formula	space group	case	theory	remark	highest zone-center phonon [cm⁻¹]
CaMn2PAs	P3m1	-	MACE-MPA-0 (machine-learned potential)	without LO-TO splitting	328
2H-PbI2	P-3m1	sheet, 4 layers	PBE+D3(BJ)	without LO-TO splitting	125
YLuAsBi	R3m	-	PET-OMAD-S (machine-learned potential)	without LO-TO splitting	168
Al$_{2}$InAsSb$_{2}$	Cm	-	DFT (PBE)	without LO-TO splitting	326